Simulation summary

Compound  Symmetry  System  Functional  Remark  Result  measured
triclinic F6 Mn1 Sn1  P-1, no. 2  -  PBEsol  not the ground state  maximum spin magnetic moment on a single atom 4.318 μB  -
cubic Ag1 Au1 Mg2  Fm-3m, no. 225  input structure in space group I4/mmm  OFR2  -  electronic density of states near the Fermi level (within about 0.2 eV) 0.272 states/eV per atom; mean Fermi velocity ⟨vF⟩ 12.54 10⁵ m/s; energy difference ΔE with respect to the Fm-3m phase -2.42 meV atom⁻¹  -
monoclinic Pb6 S3 Sn1 Te4  Cm, no. 8  -  SCAN+rVV10  doubtful: it includes the strain energy of another functional's geometry  formation energy per atom -0.42 eV atom⁻¹  -
orthorhombic Ni1 O2 Sb1  C2221, no. 20  +2% [100] uniaxial strain  PBEsol  -  electronic density of states near the Fermi level (within about 0.2 eV) 0.196 states/eV per atom; spin polarization near EF -71.70 %; maximum spin magnetic moment on a single atom 0.929 μB; strain energy 1.480 meV atom⁻¹; applied uniaxial stress (σ > 0 for tension) 1.807 GPa  -
cubic Al1 Fe3  Fm-3m, no. 225  +1% (001) biaxial strain  HSE12s  -  calculated VBM–CBM gap 0.00 eV  unstrained Al1 Fe3 (Fm-3m): band gap 0 eV (metallic, no gap)
L12 Fe3Pt  -  -1.2% (110) biaxial strain  MEAM (force field)  without LO-TO splitting  ω_max(Γ) 241 cm⁻¹  -
trigonal Ba1 O3 Sm2  P-3m1, no. 164  lattice parameters set to BaLa2O3 values  LDA  -  electronic density of states near the Fermi level (within about 0.2 eV) 3.626 states/eV per atom; spin polarization near EF 95.71 %; maximum spin magnetic moment on a single atom 5.546 μB  -
monoclinic Ge1 Pt4 Si3  Pm, no. 6  -  SevenNet-0 (machine-learned potential)  -  formation energy per atom -0.64 eV atom⁻¹  -
In4AlP4Sb  Imm2  -  r2SCAN+rVV10  doubtful  hole effective mass (harmonic mean over directions) 0.190 m₀  -
trigonal Be1 Mg1 Te6 Zn4  P3m1, no. 156  -  PBEsol  -  average volume per atom 27.8 Å^3/atom  -
RbCsZn2As2  P-3m1  -  HSE06  -  Debye temperature ΘD from the average sound velocity 233.7 K  -
rhombohedral Cu2 Ge3 S2 Se3  R3m, no. 160  external pressure of 0.5 GPa  r2SCAN  -  electronic density of states near the Fermi level (within about 0.2 eV) 0.470 states/eV per atom  -
PbCd4Se5  I-4  -  PBEsol  -  electron band mass 2.39 m₀  -
W2TaMo3  Cmm2  -  EAM (force field)  -  bulk modulus K 269 GPa  -
orthorhombic Fe2 Ir3 Rh1 Ta2  Fmmm, no. 69  -  PBEsol  -  net magnetic moment μ 0.28 μB per atom  -
tetragonal Al6 Nb1 Rh4 Ta1  I4/mmm, no. 139  -  optPBE-vdW  -  average volume per atom 14.7 Å^3/atom  -